At the derived from HSE06, and from the study of self-trapping (r2SCAN, with the carrier's self-interaction removed), with any spin-orbit correction level, Ge1 O4 Ti1 (I4₁md) shows a calculated band gap, with any spin-orbit shift, less the depth of the self-trapped electron's level of 2.52 eV.

According to r2SCAN, a neutral Ca vacancy in CaPtIn2 (Cmcm) has a change of the net moment by a vacancy of 0.00 μB.

According to r2SCAN+rVV10, Ta8Zn (I4/mmm) has a volume of 17 Å³ per atom.

According to r2SCAN+rVV10, beta-tantalum oxynitride (P2₁/c) has a formation energy of -2.2 eV per atom.

According to HSEsol, Be1 Br24 Cs16 Hg7 I8 (Cm) has a calculated band gap of 3.6 eV.

At the r2SCAN level, As2 Cs2 Hf1 O8 (Pnma) shows a volume of 21 Å³ per atom.

According to r2SCAN, Ti4CoN2 (Cmcm) has a net magnetic moment of 0.0 μB per atom.

At the r2SCAN, initial state alone level, lanthanum stannate pyrochlore (element: O) shows a mean initial-state estimate of the O 1s binding energy of 526.34 eV and a range of the initial-state estimates of O 1s over the sites of 0.10 eV.